Calculated properties

PET-MAD-S 1.6 (machine-learned potential) gives tetragonal Y-Ag-Pd-Bi compound Y<sub>3</sub>AgPd<sub>8</sub>Bi<sub>4</sub> [I4/mmm] a cell volume per atom of 20.4 Å^3/atom.
r2SCAN gives tetragonal Rb<sub>2</sub>NaZrOF<sub>5</sub> [I4mm] a cell volume per atom of 16.4 Å^3/atom.
r2SCAN predicts that monoclinic titanium tin sulfide TiSnS<sub>4</sub> [P2<sub>1</sub>/c] has a cell volume per atom of 19.4 Å^3/atom.
PBEsol gives cubic hafnium tin oxide Hf<sub>3</sub>SnO<sub>8</sub> [P-43m] (remark: doubtful: two programs disagree under PBEsol) a cell volume per atom of 11.0 Å^3/atom.
SevenNet-l3i5 (machine-learned potential) predicts that monoclinic titanium tantalum carbide Ti<sub>3</sub>Ta<sub>2</sub>C<sub>4</sub> [C2/m] has a cell volume per atom of 11.6 Å^3/atom.
PBEsol predicts that tetragonal In<sub>4</sub>GaAs<sub>4</sub>N [I4/m] has a cell volume per atom of 19.9 Å^3/atom.
SevenNet-0 (machine-learned potential) predicts that cubic CsLiSeO<sub>4</sub> [F-43m] has a cell volume per atom of 20.6 Å^3/atom.
vdW-DF2 gives tetragonal W-Mo-Ga compound WMo<sub>2</sub>Ga [P4<sub>2</sub>/mmc] a cell volume per atom of 16.4 Å^3/atom.
r2SCAN predicts that monoclinic potassium lanthanum zirconium oxide KLaZr<sub>2</sub>O<sub>6</sub> [C2/m] has a cell volume per atom of 19.0 Å^3/atom.
r2SCAN+D3(BJ) predicts that monoclinic In<sub>8</sub>TeS<sub>2</sub>Se<sub>5</sub> [Pm] has a cell volume per atom of 29.6 Å^3/atom.
PET-OMat-S (machine-learned potential) predicts that orthorhombic V-W-Cr compound V<sub>3</sub>W<sub>3</sub>Cr<sub>2</sub> [Immm] has a cell volume per atom of 14.0 Å^3/atom.
r2SCAN predicts that trigonal Ti-Al-Sn-Pb compound Ti<sub>12</sub>Al<sub>2</sub>SnPb [P3m1] has a cell volume per atom of 17.4 Å^3/atom.
MACE-MPA-0 (machine-learned potential) gives tetragonal cesium palladium hydride Cs<sub>2</sub>PdH<sub>4</sub> [P4<sub>2</sub>/mnm] a cell volume per atom of 24.7 Å^3/atom.
HSE06 gives monoclinic Ba<sub>3</sub>SrCu<sub>2</sub>As<sub>2</sub>O<sub>2</sub> [Pm] a cell volume per atom of 23.9 Å^3/atom.
r2SCAN+D3(BJ) predicts that monoclinic indium chloride InCl<sub>3</sub> [C2/m] has a cell volume per atom of 26.4 Å^3/atom.
HSE06 gives tetragonal CsRbH<sub>2</sub>Cl<sub>4</sub> [I422] a cell volume per atom of 29.3 Å^3/atom.